{"compound": "LaYTi2O6", "space_group": "P-3m1", "method": "MACE-MPA-0 (machine-learned potential)", "atomic volume [A^3/atom]": 13.6}
{"compound": "InGaAl2Sb4", "space_group": "P-4m2", "method": "MACE-MPA-0+D3(BJ) (machine-learned potential)", "atomic volume [A^3/atom]": 30.2}